Computed values

When Mn₄CoGaN₂ (manganese cobalt gallium nitride) in #187 is calculated with DFT-r2SCAN, the absolute value of eQV_zz/h at the gallium nucleus is 46.9 MHz, the maximum gallium nuclear quadrupole resonance (NQR) frequency is 23.7 MHz, the zz component of the N electric-field-gradient tensor in its principal axis system is -0.85 ×10²¹ V/m², the nitrogen electric field gradient (EFG) asymmetry parameter is 0.14, the absolute value of eQV_zz/h at the nitrogen nucleus is 0.421 MHz and the maximum nitrogen nuclear quadrupole resonance (NQR) frequency is 0.330 MHz.
When intermetallic CaAg₇Al₅ in #44 is calculated with DFT-r2SCAN, the partial DOS of Ca 3d states at EF per eV and Ca atom is 0.52, the partial DOS of Ag 4d states at EF per eV and Ag atom is 0.048 and the partial DOS of Al 3p states at EF per eV and Al atom is 0.30.